We ran r2SCAN meta-GGA on triclinic Na₃CuNb₂Sb₂O₁₂ (P1̄) and found that its formation energy is -2.1 eV atom⁻¹.